Computed values

crystal; system; method; remark; Zn 1s binding energy shift in the initial-state approximation, relative to the Zn mean in the pristine film [eV]; defect-induced initial-state shift in the Zn 1s binding energy of the same atom [eV]
amorphous InGaZnO4 of low density (5.53 g/cm³); "Zn atom (bonded to 4 O and 1 H; to 4 O without the defect; 1.81 Å from the defect) at an O vacancy holding two H (charge 0; as two H on metals; the missing O was bonded to 3 In and 1 Ga; nearest metals Ga at 1.9 Å, In at 2.3 Å, In at 2.4 Å, In at 2.8 Å and In at 3.6 Å)"; r2SCAN meta-GGA; "not checked against measurements; a learned potential made the glass; includes a lasting rearrangement of the glass; with the core hole its sign may differ"; -0.23; 0.09